Q: What does our DFT code (LDA) give for the (111) surface of diamond strained by −2.5% and fully terminated with equal numbers of chlorine, fluorine and hydrogen atoms (remark: counted from the hydrogen-terminated face)?
A: The induced surface stress Δσs is -4.18 N/m.

Task: estimate the VASP (PBE) result for mixed Cl/F-terminated Si(111) (Cl:F = 2:1) (remark: counted from the hydrogen-terminated face).
Answer: induced surface stress Δσs -0.322 N/m

Q: What does our DFT code (LDA) give for CN adsorbed on the C-terminated 3C-SiC(111) surface at a strain of −3% (remark: counted from the hydrogen-terminated face)?
A: The induced surface stress Δσs is -2.36 N/m.

Q: What does PBEsol give for (2/3 CN + 1/3 Sb)/3C-SiC(111) (Si face, ε = −1.5%) (remark: counted from the hydrogen-terminated face)?
A: The induced surface stress Δσs is -5.44 N/m.